Calculated properties

CdCo2Ge [Fm-3m] by SCAN → magnetic moment per atom 0.47 μB/atom
NiAgRh2 [I4/mmm], constrained to the NiAgCu2 lattice by GGA-PBE → magnetic moment per atom 0.07 μB/atom
ZrNi2Ga [Fm-3m], on the lattice of TiNi2Ga by r²SCAN → magnetic moment per atom 0.00 μB/atom
A15 V3Co, constrained to the V3Ir lattice by r²SCAN → magnetic moment per atom 0.03 μB/atom
ZrRuN [P4/nmm] by GGA-PBEsol → magnetic moment per atom 0.14 μB/atom
ScNiBi [F-43m], on the lattice of YNiBi by HSE → magnetic moment per atom 0.00 μB/atom
potassium vanadium trifluoride [Pm-3m], constrained to the KMgF3 lattice by RPBE → magnetic moment per atom 0.60 μB/atom
TiTaCu2 [P4/mmm], on the lattice of TiTaRu2 by WC → magnetic moment per atom 0.10 μB/atom